r²SCAN+rVV10 predicts that the reaction 1/2 O2(g) → O(surface) on O adsorbed on clean Au(111), coverage 4.6 nm⁻² (cell area 0.87 nm²) (remark: this method missed its lab check; a rebuilt layer, which a real surface needn't reach) has a cumulative average reaction energy up to this coverage, starting from zero of -0.14 eV and an interval-averaged reaction energy (coverage from 3.4/nm² to the current coverage) of -0.17 eV.

rev-vdW-DF2//r²SCAN+rVV10 gives the reaction Br(g) → Br(surface) on Br adsorbed on clean Mo(100), coverage 5.1 nm⁻² (cell area 0.79 nm²) (remark: r2SCAN+rVV10 missed its lab check; r2SCAN+rVV10's magnetism here may be an artefact) a cumulative average reaction energy up to this coverage, starting from zero of -4.19 eV.

r²SCAN+rVV10 gives the reaction H(surface) + 1/2 Cl2(g) → Cl(surface) + 1/2 H2(g) on Ge(110), with one H on each top Ge atom, after replacing 2.2 H per nm² by Cl (1.36 nm² cell) (remark: this method missed its lab check on metals) a cumulative average reaction energy up to this coverage, starting from zero of -1.69 eV.

rev-vdW-DF2//r²SCAN+rVV10 predicts that the reaction H(g) → H(surface) on H adsorbed on clean Ag(111), coverage 20.8 nm⁻² (cell area 0.86 nm²) (remark: r2SCAN+rVV10 missed its lab check; a rebuilt layer, which a real surface needn't reach) has a cumulative average reaction energy up to this coverage, starting from zero of -2.07 eV.

HSE06//r²SCAN+rVV10 gives the reaction NH2(surface) + HBr(g) → Br(surface) + NH3(g) on β-Si3N4(10-10) with 4.5 NH2 and 4.5 NH per nm², after replacing 4.5 NH2 per nm² by Br (cell area 1.32 nm²) (remark: not checked against measurements) a cumulative average reaction energy up to this coverage, starting from zero of 0.03 eV and an interval-averaged reaction energy (coverage from 3.0/nm² to the current coverage) of 0.15 eV.

HSE06//r²SCAN+rVV10 gives the reaction H(surface) + 1/2 F2(g) → F(surface) + 1/2 H2(g) on 4H-SiC(000-1), with one H on each top C atom, after replacing 6.1 H per nm² by F (0.98 nm² cell) (remark: r2SCAN+rVV10 missed its lab check on metals; a rebuilt layer, which a real surface needn't reach; on the hexagonally stacked one of this polytype's two terraces) a cumulative average reaction energy up to this coverage, starting from zero of -2.16 eV.

HSE06//r²SCAN+rVV10 gives the reaction H(surface) + 1/2 I2(g) → I(surface) + 1/2 H2(g) on Si(110):H (one H per top Si atom) after 9.6 nm⁻² of the H is displaced by I (cell area 1.25 nm²) (remark: r2SCAN+rVV10 missed its lab check on metals; a rebuilt layer, which a real surface needn't reach) a cumulative average reaction energy up to this coverage, starting from zero of -0.27 eV.

HSE06//r²SCAN+rVV10 predicts that the reaction HCl(g) → HCl(surface, split or whole) on (0001)-oriented AlN with NH2 (θ = 0.75) and NH3 (θ = 0.25) preadsorbed on separate top Al atoms, plus HCl adsorbed at an areal density of 4.0 × 10¹⁴ cm⁻² (cell area 1.00 nm²) (remark: not checked against measurements; the polar slab has an unscreened field) has a cumulative average reaction energy up to this coverage, starting from zero of -1.16 eV and an interval-averaged reaction energy (coverage from 2.0/nm² to the current coverage) of -0.94 eV.

rev-vdW-DF2//r²SCAN+rVV10 predicts that the reaction O(g) → O(surface) on O adsorbed on clean Rh(111), coverage 24.1 nm⁻² (cell area 0.75 nm²) (remark: r2SCAN+rVV10 missed its lab check; a rebuilt layer, which a real surface needn't reach; r2SCAN+rVV10's magnetism here may be an artefact) has a cumulative average reaction energy up to this coverage, starting from zero of -4.38 eV.

r²SCAN+rVV10 predicts that the reaction 1/2 Cl2(g) → Cl(surface) on Cl adsorbed on clean Ta(110), coverage 19.6 nm⁻² (cell area 0.92 nm²) (remark: this method missed its lab check; a rebuilt layer, which a real surface needn't reach) has a cumulative average reaction energy up to this coverage, starting from zero of -2.33 eV and an interval-averaged reaction energy (coverage from 13.0/nm² to the current coverage) of -1.13 eV.

r²SCAN+rVV10 predicts that the reaction O(surface) + H2S(g) → S(surface) + H2O(g) on anatase TiO2(001), initially bare, in which S has replaced 7.0 O nm⁻² (cell area 1.28 nm²) (remark: not checked against measurements; the starting surface has a lower form) has an interval-averaged reaction energy (coverage from 5.5/nm² to the current coverage) of 0.34 eV.

RPBE//r²SCAN+rVV10 gives the reaction OH(surface) + 1/2 F2(g) → F(surface) + 1/2 O2(g) + 1/2 H2(g) on hydroxylated (111) surface of MgO bearing 13.1 bridging OH groups per nm², following replacement of 3.3 of these groups per nm² with fluorine (cell area 0.92 nm²) (remark: not checked against measurements) a cumulative average reaction energy up to this coverage, starting from zero of -1.35 eV.